DFT results

compound	case	functional	remark	result
reaction of adsorbed ScCp2Cl with adsorbed Al(C2H5)2 to give adsorbed ScCp2 and adsorbed Al(C2H5)2Cl on the Al/Sc-terminated (111) surface of Al3Sc	-	r2SCAN+rVV10//rev-vdW-DF2	this method puts whole depositions too far uphill	reaction energy E_rxn, non-interacting separate adsorbates 0.12 eV
splitting of SiHCH3* into CH3* and SiH* on the tetragonal WSi2(112) surface with silicon as the outermost layer	-	optB88-vdW//rev-vdW-DF2	not checked against measurements	reaction energy E_rxn, non-interacting separate adsorbates -0.23 eV
low-density amorphous SiO2	reaction Si-O + H2O → Si-OH + H-O of one molecule with one Si-O bond, for cleavage of one 1.63 Å bond selected for a low transition-state energy, where the attacked Si has 4 O neighbors and the departing O has 2 Si neighbors, with an Si–O–Si angle of 125°	r2SCAN on r2SCAN+rVV10 geometries	the same calculation in r2SCAN+rVV10 missed its lab check on reaction energies; the glass is a bond-switching model	ΔE_rxn (vs. free molecule + empty glass, negative = favourable) -0.17 eV
reaction chain-C6* → 2 CCC* on Si-terminated tetragonal MoSi2(112)	chain-C6: a chain of bare carbon atoms	RPBE//rev-vdW-DF2	not checked against measurements; the surface itself rearranges	reaction energy E_rxn, non-interacting separate adsorbates 0.22 eV
reaction HMe-amd* → Me-amd* + H* on Cu(111)	HMe-amd: N,N'-dimethylacetamidine, Me-amd: N,N'-dimethylacetamidinate	optB88-vdW//rev-vdW-DF2	not checked against measurements	reaction energy E_rxn, non-interacting separate adsorbates 0.05 eV
Si(001)-(2×1) with all other surface sites capped by H	reaction BH3(g) → BH2* + H* (dissociative adsorption) at neighbouring atoms of two dimers in one row (bare Si and bare Si), cell cross-section 2.36 nm² parallel to the surface	ωB97M-V//r2SCAN+rVV10	not checked against measurements	energy change on going from the separated reactants to the product -2.61 eV
Al(CH3)3* + Ti(CH3)Cl3* ⟶ Al(CH3)3Cl* + Ti(CH3)Cl2* step at the Al-terminated γ-TiAl (110) slab	-	rev-vdW-DF2	this method puts whole depositions too far uphill	reaction energy E_rxn, non-interacting separate adsorbates 0.70 eV
Ru(CO)2(ads) → Ru(CO)(ads) + CO(ads) on Ru(10-15)	-	optB88-vdW//rev-vdW-DF2	this method puts whole depositions too far uphill	reaction energy E_rxn, non-interacting separate adsorbates -0.16 eV
amorphous HfO2 with 6.7 OH per nm²	reaction Ti(NMe2)4 → Ti(NMe2)3* + NMe2* (Ti(NMe2)4 = tetrakis(dimethylamido)titanium), 1.19 nm² cell	HSE06-D3(BJ)//r2SCAN+rVV10	not checked against measurements; one patch of a glass that a learned potential made	energy change of reaction from isolated reactants to adsorbed products -0.78 eV
SiH2F_ads → SiH2_ads + F_ads on silicon-terminated Mo5Si3(110)	-	optB88-vdW//rev-vdW-DF2	not checked against measurements	reaction energy E_rxn, non-interacting separate adsorbates 0.56 eV
splitting of surface-bound SiCl3OCH(CH2N(CH3)2)(CH3) into surface-bound SiCl2OCH(CH2N(CH3)2)(CH3) and one chlorine adatom on the Ni-terminated (100) face of δ-phase Ni2Si (unit cell with b < a < c)	-	r2SCAN+rVV10//rev-vdW-DF2	not checked against measurements	reaction energy E_rxn, non-interacting separate adsorbates -1.55 eV
SiF3I_ads → SiF3_ads + I_ads on silicon-terminated Mo3Si(110)	-	r2SCAN+rVV10//rev-vdW-DF2	not checked against measurements	reaction energy E_rxn, non-interacting separate adsorbates -1.02 eV
H loss from cyclo[CH2CH2CH2CH2CH2CH2CH2CH]* to the surface, giving cyclo[CH2CH2CH2CH2CH2CH2CHCH]* + H*, on Rh(211)	-	RPBE//rev-vdW-DF2	not checked against measurements	reaction energy E_rxn, non-interacting separate adsorbates -0.83 eV
the reaction IrHF5* → IrF5* + H* on Ir(111)	-	RPBE//rev-vdW-DF2	this method puts whole depositions too far uphill	reaction energy E_rxn, non-interacting separate adsorbates -0.29 eV
β-Si3N4(0001) terminated with 6.0 NH2/nm² and 6.0 NH/nm²	etch step (*N)2(*NH)SiF + CHF3(g) → (*N)2SiF2 + *NH(CHF2) (CHF3 breaking the Si-N back bond (to *NH)), simulation cell with a 1.50 nm² cross-section parallel to the surface	r2SCAN+rVV10	not checked against measurements; other bonds change too	energy change of reaction from isolated reactants to product, best site found 2.06 eV
α-AlF3 (01-12) surface with one additional AlF3 unit on it	ligand transfer F* + AlCl(CH3)2 → CH3* + AlFCl(CH3), which hands CH3 to the added Al atom (originally bonded to 5 F; already with 2 CH3 in place of as many F), simulation cell with a 1.92 nm² cross-section parallel to the surface	rev-vdW-DF2//r2SCAN+rVV10	not checked against measurements; other bonds change too	energy change of reaction, separated reactants to products after desorption 0.10 eV; reaction energy from the separated reactants to the adsorbed products, before desorption -1.45 eV; E_des of the gaseous product 1.55 eV
surface decomposition of Al(C2H5)2Cl* to Al(C2H5)2* + Cl* on the Al termination of θ-CuAl2(001)	-	optB88-vdW//rev-vdW-DF2	this method puts whole depositions too far uphill	reaction energy E_rxn, non-interacting separate adsorbates 0.37 eV
amorphous MgSiO3	reaction Si-O + H2O → Si-OH + H-O of one molecule with one Si-O bond, at one 1.62 Å bond picked as typical, with the attacked Si bonded to 4 O, and the leaving O to 1 Si and 2 Mg at angles of 98° and 130° to the bond	r2SCAN on r2SCAN+rVV10 geometries	the same calculation in r2SCAN+rVV10 missed its lab check on reaction energies; a learned potential made the glass; other bonds change too; the search is unsure in glasses with a metal; the attacked bond doesn't fully break	ΔE_rxn (vs. free molecule + empty glass, negative = favourable) 0.56 eV
the reaction Rh(CH3C(CH2)CH3)(PF3)2* → Rh(PF3)2* + CH3C(CH2)CH3* on Al/Rh-terminated RhAl(110)	-	r2SCAN+rVV10//rev-vdW-DF2	this method puts whole depositions too far uphill; a bond is so stretched that an adsorbate may be little more than its pieces	reaction energy E_rxn, non-interacting separate adsorbates -0.53 eV
bare TiN(100)	reaction acetone → C3H6O* (in which its C bonds to the surface's N), 1.16 nm² cell	RPBE//r2SCAN+rVV10	not checked against measurements	energy change of reaction from isolated reactants to adsorbed products 0.54 eV
surface reaction CH2CH* + O* ⟶ C2H2* + OH* on the Pt(111) slab	-	optB88-vdW//rev-vdW-DF2	not checked against measurements	reaction energy E_rxn, non-interacting separate adsorbates 0.05 eV
pristine Mo(110)	reaction [C4H4N]* + MoCl5 → Cl* + [C4H4N]MoCl4* at a full inhibitor layer of pyrrole (bound by pyrrole → C4H4N* + ½ H2; 4.6 per nm²), cell footprint 1.54 nm²	rev-vdW-DF2//r2SCAN+rVV10	not checked against measurements	energy change of reaction from isolated reactants to adsorbed products -1.32 eV
Si0.5Ge0.5(100)-(2×1), with one H on each dimer atom	reaction SiH4 → SiH3* + H* (opening one of the surface's Si-Ge bonds), 1.22 nm² cell	optB88-vdW//r2SCAN+rVV10	not checked against measurements; one random arrangement of the alloy	energy change of reaction from isolated reactants to adsorbed products -0.30 eV
a-SiC:H (42 at.% H, Si40C44H60)	reaction Si-Si + H2 → Si-H + H-Si of one molecule with one Si-Si bond, at one 2.49 Å bond picked for a low product, with the attacked Si bonded to 3 C and 1 Si, and the leaving Si to 1 H, 2 C and 1 Si at angles of 96°, 107° and 119° to the bond	rev-vdW-DF2 on r2SCAN+rVV10 geometries	the same calculation in r2SCAN+rVV10 missed its lab check on reaction energies; the glass is a bond-switching model	ΔE_rxn (vs. free molecule + empty glass, negative = favourable) -0.63 eV